Calculated properties

formula, symmetry, functional, result
NbIr2B2, Cc, r²SCAN, current spin polarization (I_maj − I_min)/(I_maj + I_min) 0.0 %; lowest intraband plasma frequency over all polarization directions 1.88 eV; ħω_p (largest principal component) 2.91 eV; ρ × λ 23.8 10⁻¹⁶ Ω m²; ρ_0λ along the optimal transport axis 17.8 10⁻¹⁶ Ω m²; resistivity scaling figure of merit ρ_0 × λ (worst axis) 40.4 10⁻¹⁶ Ω m²
Ta5Mo2B4C4, Immm, PBEsol, "current spin polarization (I_maj − I_min)/(I_maj + I_min) 0.0 %; plasma frequency anisotropy (ω_p,max − ω_p,min) 2.74 eV"
Fe3Ge, Pm-3m, PBE, current spin polarization (I_maj − I_min)/(I_maj + I_min) -17 %; squared plasma energy (ħω_p)² of the majority spin channel less that of the minority channel -2.3 eV²
Sc2Zr3Si3, P63/mcm, r²SCAN, current spin polarization (I_maj − I_min)/(I_maj + I_min) 0.0 %; lowest intraband plasma frequency over all polarization directions 1.94 eV; ħω_p (largest principal component) 2.39 eV; ρ × λ 33.2 10⁻¹⁶ Ω m²; ρ_0λ along the optimal transport axis 29.4 10⁻¹⁶ Ω m²; resistivity scaling figure of merit ρ_0 × λ (worst axis) 35.6 10⁻¹⁶ Ω m²
CaTc2P2, I4/mmm, PBEsol, current spin polarization (I_maj − I_min)/(I_maj + I_min) 0.0 %
AlTi4N5, P4/nmm, r²SCAN, current spin polarization (I_maj − I_min)/(I_maj + I_min) 0.0 %; lowest intraband plasma frequency over all polarization directions 0.81 eV; ħω_p (largest principal component) 6.98 eV; ρ × λ 9.9 10⁻¹⁶ Ω m²; ρ_0λ along the optimal transport axis 6.7 10⁻¹⁶ Ω m²; resistivity scaling figure of merit ρ_0 × λ (worst axis) 200.4 10⁻¹⁶ Ω m²
InTi4N3, P63/mmc, r²SCAN, current spin polarization (I_maj − I_min)/(I_maj + I_min) 0.0 %; lowest intraband plasma frequency over all polarization directions 1.64 eV; ħω_p (largest principal component) 1.90 eV; ρ × λ 45.8 10⁻¹⁶ Ω m²; ρ_0λ along the optimal transport axis 37.3 10⁻¹⁶ Ω m²; resistivity scaling figure of merit ρ_0 × λ (worst axis) 51.6 10⁻¹⁶ Ω m²
Na2BaNiSi3, Cmcm, r²SCAN+rVV10, current spin polarization (I_maj − I_min)/(I_maj + I_min) 0.0 %; square root of the Fermi-surface average of v_F² 5.47 10⁵ m/s; lowest intraband plasma frequency over all polarization directions 1.08 eV; ρ × λ 30.4 10⁻¹⁶ Ω m²; ρ_0λ along the optimal transport axis 14.5 10⁻¹⁶ Ω m²; resistivity scaling figure of merit ρ_0 × λ (worst axis) 190.4 10⁻¹⁶ Ω m²
hexagonal tungsten bronze RbW3O9, P6/mmm, r²SCAN, current spin polarization (I_maj − I_min)/(I_maj + I_min) 0.0 %; lowest intraband plasma frequency over all polarization directions 2.83 eV; ħω_p (largest principal component) 4.72 eV; ρ × λ 31.6 10⁻¹⁶ Ω m²; ρ_0λ along the optimal transport axis 18.4 10⁻¹⁶ Ω m²; resistivity scaling figure of merit ρ_0 × λ (worst axis) 49.2 10⁻¹⁶ Ω m²
SrSnP, P4/nmm, r²SCAN, current spin polarization (I_maj − I_min)/(I_maj + I_min) 0.0 %; lowest intraband plasma frequency over all polarization directions 1.87 eV; ħω_p (largest principal component) 4.90 eV; ρ × λ 26.4 10⁻¹⁶ Ω m²; ρ_0λ along the optimal transport axis 19.9 10⁻¹⁶ Ω m²; resistivity scaling figure of merit ρ_0 × λ (worst axis) 76.3 10⁻¹⁶ Ω m²
Lu3Sn2Ge3, Cmcm, r²SCAN+rVV10, current spin polarization (I_maj − I_min)/(I_maj + I_min) 0.0 %; square root of the Fermi-surface average of v_F² 5.48 10⁵ m/s; lowest intraband plasma frequency over all polarization directions 1.70 eV; ρ × λ 20.7 10⁻¹⁶ Ω m²; ρ_0λ along the optimal transport axis 11.6 10⁻¹⁶ Ω m²; resistivity scaling figure of merit ρ_0 × λ (worst axis) 72.3 10⁻¹⁶ Ω m²
Th4Si3Te2, R-3m, r²SCAN, current spin polarization (I_maj − I_min)/(I_maj + I_min) 0.0 %; lowest intraband plasma frequency over all polarization directions 1.44 eV; ħω_p (largest principal component) 3.85 eV; ρ × λ 24.4 10⁻¹⁶ Ω m²; ρ_0λ along the optimal transport axis 17.9 10⁻¹⁶ Ω m²; resistivity scaling figure of merit ρ_0 × λ (worst axis) 90.8 10⁻¹⁶ Ω m²